{"formula": "Hg3Ti6N5", "sg": "P6_3/mmc, No. 194", "xc": "r²SCAN", "density [g/cm³]": 9.13, "energy above competing phases [meV/atom]": 53, "cohesive energy [eV/atom]": 5.22, "states at Fermi level [per eV per atom]": 0.47}
{"formula": "Ga5Ta4O8", "sg": "Cmcm, No. 63", "case": "spin polarization neglected", "xc": "r²SCAN", "density [g/cm³]": 7.86, "cohesive energy [eV/atom]": 5.97, "states at Fermi level [per eV per atom]": 0.131}
{"formula": "Ti2V5Al", "sg": "P4/mmm, No. 123", "xc": "r²SCAN", "density [g/cm³]": 5.13, "energy above competing phases [meV/atom]": 23, "cohesive energy [eV/atom]": 4.70, "states at Fermi level [per eV per atom]": 0.25}
{"formula": "W9Si", "sg": "P4/mbm, No. 127", "xc": "r²SCAN", "density [g/cm³]": 17.79, "energy above competing phases [meV/atom]": 125, "cohesive energy [eV/atom]": 7.56, "states at Fermi level [per eV per atom]": 0.44}
{"formula": "Mg5CrAs4", "sg": "P2_1/m, No. 11", "xc": "r²SCAN+rVV10", "density [g/cm³]": 3.54, "energy above competing phases [meV/atom]": 171, "cohesive energy [eV/atom]": 3.04, "states at Fermi level [per eV per atom]": 0.14}
{"formula": "CaSi2Sb", "sg": "P2_1, No. 4", "xc": "r²SCAN", "density [g/cm³]": 3.51}
{"formula": "ScInN", "sg": "P3m1, No. 156", "xc": "r²SCAN", "density [g/cm³]": 5.73, "cohesive energy [eV/atom]": 4.83, "states at Fermi level [per eV per atom]": 0.196}
{"formula": "MgCo2Ga", "sg": "Fm-3m", "xc": "r²SCAN", "density [g/cm³]": 6.84, "energy above competing phases [meV/atom]": 148, "cohesive energy [eV/atom]": 3.51, "states at Fermi level [per eV per atom]": 0.44}
{"formula": "AuGaHfO3", "sg": "P-1", "xc": "r²SCAN", "density [g/cm³]": 10.32, "energy above competing phases [meV/atom]": 119, "cohesive energy [eV/atom]": 5.91, "states at Fermi level [per eV per atom]": 0.04}
{"formula": "Co2SnF6", "sg": "C2/c, No. 15", "xc": "r²SCAN+U+rVV10", "density [g/cm³]": 5.14}
{"formula": "Cs2SrSnI6", "sg": "P6_3/mmc, No. 194", "xc": "r²SCAN", "density [g/cm³]": 3.86, "energy above competing phases [meV/atom]": 105, "cohesive energy [eV/atom]": 2.78}
{"formula": "Tc3CN", "sg": "P6_3mc, No. 186", "xc": "r²SCAN", "density [g/cm³]": 9.99, "energy above competing phases [meV/atom]": 106, "cohesive energy [eV/atom]": 6.29, "states at Fermi level [per eV per atom]": 0.45}
{"formula": "Mn2Pd2AlGe", "sg": "P4/mmm", "xc": "r²SCAN", "density [g/cm³]": 7.96, "energy above competing phases [meV/atom]": 49, "cohesive energy [eV/atom]": 4.19, "states at Fermi level [per eV per atom]": 0.31}
{"formula": "MgHg3O4", "sg": "C2, No. 5", "xc": "r²SCAN+rVV10", "density [g/cm³]": 10.11, "energy above competing phases [meV/atom]": 63, "cohesive energy [eV/atom]": 2.96}
{"formula": "U3N5", "sg": "C2/c, No. 15", "xc": "r²SCAN", "density [g/cm³]": 11.45, "energy above competing phases [meV/atom]": 60, "cohesive energy [eV/atom]": 6.65, "states at Fermi level [per eV per atom]": 0.22}
{"formula": "Ta5BN2", "sg": "R-3m, No. 166", "xc": "r²SCAN", "density [g/cm³]": 15.16, "energy above competing phases [meV/atom]": 133, "cohesive energy [eV/atom]": 7.81, "states at Fermi level [per eV per atom]": 0.35}
{"formula": "NdCoIn2", "sg": "Pmma", "xc": "r²SCAN", "density [g/cm³]": 7.95, "energy above competing phases [meV/atom]": 118, "states at Fermi level [per eV per atom]": 0.62}
{"formula": "Ca3WInAs5", "sg": "P1", "xc": "r²SCAN", "density [g/cm³]": 5.25, "energy above competing phases [meV/atom]": 119, "cohesive energy [eV/atom]": 3.86, "states at Fermi level [per eV per atom]": 0.13}
{"formula": "TaRhZn", "sg": "Cmcm, No. 63", "case": "spin polarization neglected", "xc": "r²SCAN", "density [g/cm³]": 12.91, "cohesive energy [eV/atom]": 5.21, "states at Fermi level [per eV per atom]": 0.87}
{"formula": "KCo(CO3)2", "sg": "R-3, No. 148", "xc": "r²SCAN+U", "density [g/cm³]": 3.16}
{"formula": "MgW9O24", "sg": "R3, No. 146", "xc": "r²SCAN+U", "density [g/cm³]": 5.35, "energy above competing phases [meV/atom]": 76}
{"formula": "FePO4", "sg": "C2, No. 5", "xc": "r²SCAN+U", "density [g/cm³]": 3.42, "experimental value": "FePO4 (α, trigonal, P3121): density 3.02 g/cm³"}
{"formula": "HfO2", "sg": "P-3m1", "case": "no spin", "xc": "r²SCAN", "density [g/cm³]": 8.00, "cohesive energy [eV/atom]": 7.52, "experimental value": "HfO2 (phase not stated): density 10.2 g/cm³, cohesive energy 7.98 eV per atom (atomization enthalpy at 298 K, from measured heats, thermochemical cycle)"}
{"formula": "Nb3TcO10", "sg": "I4/mmm, No. 139", "xc": "r²SCAN", "density [g/cm³]": 4.60, "energy above competing phases [meV/atom]": 19, "cohesive energy [eV/atom]": 6.39, "states at Fermi level [per eV per atom]": 0.06}
{"formula": "NiAlSb", "sg": "P3m1", "xc": "r²SCAN+rVV10", "density [g/cm³]": 6.35, "energy above competing phases [meV/atom]": 28, "cohesive energy [eV/atom]": 4.23, "states at Fermi level [per eV per atom]": 0.35}
{"formula": "SrOs2O6", "sg": "Pmma", "xc": "r²SCAN", "density [g/cm³]": 8.16, "cohesive energy [eV/atom]": 5.51}
{"formula": "Na7CuOs4Ta4O24", "sg": "R3, No. 146", "xc": "r²SCAN+U", "density [g/cm³]": 7.66, "energy above competing phases [meV/atom]": 32}
{"formula": "CsInO2", "sg": "I-42d, No. 122", "xc": "r²SCAN+rVV10", "density [g/cm³]": 5.66, "energy above competing phases [meV/atom]": 14, "cohesive energy [eV/atom]": 4.01}
{"formula": "Mn4BeGaB4", "sg": "Pmmm, No. 47", "xc": "r²SCAN", "density [g/cm³]": 6.19, "cohesive energy [eV/atom]": 4.73, "states at Fermi level [per eV per atom]": 0.341}
{"formula": "Ca4Fe5VO14", "sg": "Pma2", "xc": "r²SCAN", "density [g/cm³]": 3.57, "energy above competing phases [meV/atom]": 76, "cohesive energy [eV/atom]": 5.52}
{"formula": "YCoHfN3", "sg": "Pnma, No. 62", "xc": "r²SCAN", "density [g/cm³]": 8.97, "energy above competing phases [meV/atom]": 37, "cohesive energy [eV/atom]": 6.29, "states at Fermi level [per eV per atom]": 0.16}
{"formula": "GdCo4B", "sg": "P6/mmm, No. 191", "xc": "r²SCAN", "density [g/cm³]": 8.99, "energy above competing phases [meV/atom]": 44, "cohesive energy [eV/atom]": 5.05, "states at Fermi level [per eV per atom]": 0.57}